First-principles data

When Cd_{Cr} in C15 TaCr₂ (1 of 16 replaced) is calculated with LAK (remark: doubtful: it includes the strain energy of another functional's geometry), the substitutional energy is 2.06 eV. When Bi_{Ge} in cubic Mg₈SiGe₃ in Pm-3m (1 of 6 replaced) is calculated with PET-OMat-S+D3(BJ) (machine-learned potential), the substitutional energy is 0.82 eV. When Ge_{C} (site 2 of 3) in tetragonal NbSi₄C₅ in I-4m2 (1 of 25 replaced) is calculated with HSE (remark: doubtful: it includes the strain energy of another functional's geometry), the substitutional energy is 3.84 eV. When Se_{P} (next to 1 B) in trigonal Al₂BP₂As in P3m1 (1 of 18 replaced) is calculated with GGA-PBEsol, the substitutional energy is 0.67 eV.